Calculated properties

Task: estimate the DFT-PBE result for Li substituting for Cd in CdHg2S3 [P3m1] (1 in 4) (remark: doubtful).
Answer: substitution energy -0.08 eV

Q: What does PET-OMat-S (machine-learned potential) give for Zr substituting for Ta in C15 TaCo2 [Fd-3m] (1 in 8)?
A: The substitution energy is -0.18 eV.

Q: What does MACE-MPA-0 (machine-learned potential) give for a phosphorus dopant on a tellurium site (3-fold site) in pilsenite (Bi4Te3) (site fraction 1/12) (remark: doubtful: it includes the strain energy of another functional's geometry)?
A: The substitution energy is 0.90 eV.

Task: estimate the DFT-PBEsol result for B substituting for Ge in β-Ge3N4 [P63/m] (1 in 12) (remark: doubtful: it includes the strain energy of another functional's geometry).
Answer: substitution energy 0.53 eV

Q: What does PW91 give for a cadmium dopant on an indium site in Ti2InC [P63/mmc] (site fraction 1/8) (remark: doubtful: it includes the strain energy of another functional's geometry)?
A: The substitution energy is 0.49 eV.

Task: estimate the WC result for an antimony dopant on a silicon site in kalsilite (KAlSiO4) [P63] (site fraction 1/6) (remark: doubtful: it includes the strain energy of another functional's geometry).
Answer: substitution energy 6.79 eV

Task: estimate the PET-OMAD-S (machine-learned potential) result for a lanthanum dopant on a hafnium site (site 2 of 4) in Hf2SSeTe2 [P3m1] (site fraction 1/12) (remark: doubtful: it includes the strain energy of another functional's geometry).
Answer: substitution energy 0.71 eV

Q: What does PET-OMAD-S (machine-learned potential) give for Hf substituting for Ta in TiTaCo6 [P4/mmm] (1 in 4)?
A: The substitution energy is 0.25 eV.

Task: estimate the DFT-PBEsol result for an indium dopant on a silicon site (site 2 of 2) in Ba2AgSi3 [Fddd] (site fraction 1/12) (remark: doubtful: it includes the strain energy of another functional's geometry).
Answer: substitution energy 0.67 eV

Task: estimate the PET-OMAD-S (machine-learned potential) result for a tantalum dopant on an yttrium site in YB2C2 [P4/mbm] (site fraction 1/8).
Answer: substitution energy 3.66 eV

Q: What does DFT-PBE give for a tungsten dopant on a hafnium site in HfTiSi4 [F222] (site fraction 1/6)?
A: The substitution energy is 0.40 eV.

Task: estimate the DFT-PBE result for Cd substituting for Ga in In2GaP3 [I-4m2] (under -1% of biaxial strain in the (001) plane (on the ordered crystal's own axes), 1 in 5) (remark: doubtful: it includes the strain energy of another functional's geometry).
Answer: substitution energy 1.28 eV